DFT results

WRu5Si4 (No. 123) / r²SCAN / electron occupation of the 5d subshell per tungsten atom 4.7 / band center ε_5d − EF of occupied W states -2.77 eV / electron occupation of the 4d subshell per ruthenium atom 7.5 / band center ε_4d − EF of occupied Ru states -3.28 eV / electron occupation of the 3p subshell per silicon atom 2.5 / band center ε_3p − EF of occupied Si states -5.33 eV
Mn4Ni15In (No. 123) / r²SCAN / electron occupation of the 3d subshell per manganese atom 5.7 / band center ε_3d − EF of occupied Mn states -2.51 eV / electron occupation of the 3d subshell per nickel atom 8.8 / band center ε_3d − EF of occupied Ni states -2.03 eV / electron occupation of the 5s subshell per indium atom 1.3 / band center ε_5s − EF of occupied In states -6.82 eV
Rb2BeAsH (No. 11) / r²SCAN+rVV10 / electron occupation of the 1s subshell per hydrogen atom 1.2 / mean energy of the filled hydrogen 1s states measured from the valence band edge -3.87 eV
Ba2RhZn3 (Fmmm) / r²SCAN / electron occupation of the 5p subshell per barium atom 6.0 / band center ε_5p − EF of occupied Ba states -13.81 eV / electron occupation of the 4d subshell per rhodium atom 9.0 / band center ε_4d − EF of occupied Rh states -1.72 eV / electron occupation of the 3d subshell per zinc atom 10 / band center ε_3d − EF of occupied Zn states -7.39 eV
Sc2FeAuC (No. 123) / r²SCAN / electron occupation of the 3d subshell per scandium atom 1.8 / band center ε_3d − EF of occupied Sc states -2.40 eV / electron occupation of the 3d subshell per iron atom 6.7 / band center ε_3d − EF of occupied Fe states -2.39 eV / electron occupation of the 5d subshell per gold atom 9.6 / band center ε_5d − EF of occupied Au states -4.92 eV
RbGaAl2Br8 (No. 148) / r²SCAN+rVV10 / electron occupation of the 4p subshell per rubidium atom 6.0 / mean energy of the filled rubidium 4p states measured from the valence band edge -9.82 eV / electron occupation of the 4s subshell per gallium atom 2.0 / mean energy of the filled gallium 4s states measured from the valence band edge -2.59 eV / electron occupation of the 4p subshell per gallium atom 0.8 / electron occupation of the 3p subshell per aluminum atom 1.6
CsAsF4 (No. 4) / r²SCAN / electron occupation of the 5p subshell per cesium atom 6.0 / mean energy of the filled cesium 5p states measured from the valence band edge -5.33 eV / electron occupation of the 4s subshell per arsenic atom 1.5 / mean energy of the filled arsenic 4s states measured from the valence band edge -6.32 eV / electron occupation of the 4p subshell per arsenic atom 1.4 / mean energy of the filled arsenic 4p states measured from the valence band edge -3.87 eV
Zn2AuTe3 (Cc) / r²SCAN+rVV10 / electron occupation of the 5p subshell per tellurium atom 4.8 / band center ε_5p − EF of occupied Te states -2.70 eV